| Crystal | System | Theory | Mean Pd–O_carboxyl distance [Å] | n_HB donated to outer-shell waters | H-bond count with outer waters (solute as acceptor) |
|---|---|---|---|---|---|
| [Pd(C2O4)2]2- (solvent: water) | square planar, singlet, ligand bound by 4 carboxyl O; ligand, in any protonation state: oxalate | B3LYP-D4/C-PCM with 12 explicit outer waters | 2.022 | 0.00 | 9 |